Computed values

formula & symmetry & functional & result \\
\hline
La₆Sn₂TeSe₃ & C2/m & r2SCAN+rVV10 & 5d orbital population per La atom (occupied states) 2.0; barycentre of the filled part of the La 5d band referenced to the Fermi energy -2.63 eV; 4f orbital population per La atom (occupied states) 0.2; barycentre of the filled part of the La 4f band referenced to the Fermi energy -1.93 eV; 5s orbital population per Sn atom (occupied states) 1.3; barycentre of the filled part of the Sn 5s band referenced to the Fermi energy -6.78 eV \\
SmTiGe & I4/mmm & r2SCAN & 5d orbital population per Sm atom (occupied states) 2.2; barycentre of the filled part of the Sm 5d band referenced to the Fermi energy -1.74 eV; 3d orbital population per Ti atom (occupied states) 2.8; barycentre of the filled part of the Ti 3d band referenced to the Fermi energy -1.41 eV; 4s orbital population per Ge atom (occupied states) 1.4; barycentre of the filled part of the Ge 4s band referenced to the Fermi energy -8.45 eV \\
Y3Ag2Ga3 & Cmcm & r2SCAN & 4p orbital population per Ga atom (occupied states) 2.6; barycentre of the filled part of the Ga 4p band referenced to the Fermi energy -2.03 eV \\
ZrAs8O18 & C2/c & r2SCAN & 4d orbital population per Zr atom (occupied states) 1.7; Zr 4d-band center vs. VBM (occupied states) -3.99 eV; 4s orbital population per As atom (occupied states) 1.0; As 4s-band center vs. VBM (occupied states) -7.48 eV; 4p orbital population per As atom (occupied states) 1.4; As 4p-band center vs. VBM (occupied states) -4.54 eV \\
In7Cr9S24 & Cm & r2SCAN & 5s orbital population per In atom (occupied states) 0.9; In 5s-band center vs. VBM (occupied states) -6.72 eV; 5p orbital population per In atom (occupied states) 1.5; 3d orbital population per Cr atom (occupied states) 4.7; Cr 3d-band center vs. VBM (occupied states) -2.24 eV; 3p orbital population per S atom (occupied states) 4.7 \\
La₅Zn₂O₂ & Ima2 & r2SCAN+rVV10 & 2p orbital population per O atom (occupied states) 4.7; barycentre of the filled part of the O 2p band referenced to the Fermi energy -5.29 eV \\
NiSn₃F₉ & Cc & r2SCAN+U & 2p orbital population per F atom (occupied states) 5.6; F 2p-band center vs. VBM (occupied states) -4.69 eV \\
LaNiZn & P6̄2m & r2SCAN & 3d orbital population per Zn atom (occupied states) 10; barycentre of the filled part of the Zn 3d band referenced to the Fermi energy -7.20 eV \\
Cs₂Mo₃O₁₀ & C2/c & r2SCAN & 5p orbital population per Cs atom (occupied states) 6.0; Cs 5p-band center vs. VBM (occupied states) -5.45 eV; 4d orbital population per Mo atom (occupied states) 3.4; Mo 4d-band center vs. VBM (occupied states) -3.50 eV; 2p orbital population per O atom (occupied states) 4.7; O 2p-band center vs. VBM (occupied states) -1.83 eV \\
La₄Co₂Cd₃ & P2/m & r2SCAN & 4d orbital population per Cd atom (occupied states) 9.9; barycentre of the filled part of the Cd 4d band referenced to the Fermi energy -8.87 eV \\
Y₃Zn₃In₂ & Cmcm & r2SCAN & 4d orbital population per Y atom (occupied states) 2.2; barycentre of the filled part of the Y 4d band referenced to the Fermi energy -1.65 eV; 3d orbital population per Zn atom (occupied states) 9.9; barycentre of the filled part of the Zn 3d band referenced to the Fermi energy -7.28 eV; 5s orbital population per In atom (occupied states) 1.3; barycentre of the filled part of the In 5s band referenced to the Fermi energy -5.87 eV \\
Y₄O₄Te₃ & Amm2 & r2SCAN & 4d orbital population per Y atom (occupied states) 1.3; Y 4d-band center vs. VBM (occupied states) -4.82 eV; 2p orbital population per O atom (occupied states) 4.9; O 2p-band center vs. VBM (occupied states) -4.91 eV; 5s orbital population per Te atom (occupied states) 1.8; Te 5s-band center vs. VBM (occupied states) -11.77 eV \\
Ag₂ZnGa₃ & Pmm2 & r2SCAN & 4p orbital population per Ga atom (occupied states) 2.3; barycentre of the filled part of the Ga 4p band referenced to the Fermi energy -3.91 eV \\
Pd4AgS & C2/c & r2SCAN & 4d orbital population per Pd atom (occupied states) 9.3; barycentre of the filled part of the Pd 4d band referenced to the Fermi energy -2.77 eV; 4d orbital population per Ag atom (occupied states) 9.9; barycentre of the filled part of the Ag 4d band referenced to the Fermi energy -4.20 eV; 3p orbital population per S atom (occupied states) 4.2; barycentre of the filled part of the S 3p band referenced to the Fermi energy -6.32 eV \\
Cs₃Cd₂PaO₆ & P3̄m1 & r2SCAN & 5f orbital population per Pa atom (occupied states) 1.5; Pa 5f-band center vs. VBM (occupied states) -1.52 eV; 2p orbital population per O atom (occupied states) 5.0; O 2p-band center vs. VBM (occupied states) -1.61 eV \\
C₉H₈N₂ & Pc & r2SCAN+rVV10 & 2p orbital population per C atom (occupied states) 2.8; C 2p-band center vs. VBM (occupied states) -5.06 eV; 1s orbital population per H atom (occupied states) 0.7; H 1s-band center vs. VBM (occupied states) -6.57 eV; 2p orbital population per N atom (occupied states) 3.6; N 2p-band center vs. VBM (occupied states) -5.03 eV \\